Simulation summary

Within r2SCAN, the (Si(Al)–O(i)) defect complex in α-alumina (charge -3, C1 symmetry, atom: the defect's Si, with 4 O as neighbours) (remark: may depend on the cell's size and k-points) is found to have an on-site IFC along the stiffest principal axis (rest of the lattice fixed) of 33.2 eV/Å², an on-site IFC (intermediate axis, other atoms fixed) of 27.5 eV/Å² and an on-site force constant along the softest direction (all other atoms fixed) of 23.2 eV/Å².
Within PBEsol on r²SCAN+rVV10 geometries, a free-standing (101) film of 6 cation layers cut from tetragonal (P42/nmc) ZrO2 (indexed on a 3.6 × 3.6 × 5.2 Å cell, with 2 H2O taken up on each face, doped with 2 La for Zr and 1 O vacancy per 45 Å² cell, dopants in the outermost cation layer) (remark: not checked against measurements; includes a lasting rearrangement of the host; sensitive to the arrangement of H) is found to have a vacuum-level offset of the doped film minus that of the undoped film (dopant-side face relative to the opposite face) of -0.57 eV.
nitrogen- and fluorine-codoped monoclinic Hf0.5Zr0.5O2, space group P21/c, with N on 3.12% and F on 3.12% of anion sites (cell and ions relaxed to zero stress, single Hf16Zr16O60N2F2 SQS cell) was studied in r²SCAN+rVV10, where its lattice angle β equals 99.4 degrees and its unit-cell volume per cation site equals 34.84 Å³.
Ru on Zr's site in monoclinic ZrO2 (P21/c) (charge +1, spin 3/2, about C1 symmetry, nucleus: Zr with 7 O at 2.05 to 2.33 Å, 3.37 Å from the atom with the most spin) was studied in PBEsol on HSE06 geometries (remark: not checked against measurements), where its e²qQ/h (⁹¹Zr) equals -29.7 MHz.